compound & symmetry & system & method & result \\
\hline
Sn$_5$S$_4$Se & Immm & +1% biaxial strain in the (001) plane & DFT-LDA & V/N 23.9 Å³ per atom \\
TaBiSn$_2$O$_6$ & Pmm2 & - & rev-vdW-DF2 & V/N 16.6 Å³ per atom \\
NiCu$_3$ & I4/mmm & - & MEAM (force field) & V/N 11.6 Å³ per atom \\
TaNiH & Cm & on the lattice of TaVH & GGA-PBEsol & mean nearest-neighbour (NN) spacing 1.858 Å; average distance from the Ni site to its 3 nearest neighbors 1.707 Å \\